{"compound": "Zn2TeO5", "space_group": "C2/c", "method": "DFT-r2SCAN", "energy of formation [eV/atom]": -1.37}
{"compound": "MgFeCrO4", "space_group": "Imma", "method": "r2SCAN+U", "energy of formation [eV/atom]": -2.35}
{"compound": "Ag2SnTe2Se", "space_group": "Cmc2_1", "method": "DFT-r2SCAN", "energy of formation [eV/atom]": -0.19}
{"compound": "BaAg2GeS4", "space_group": "I222", "method": "DFT-r2SCAN", "energy of formation [eV/atom]": -0.93}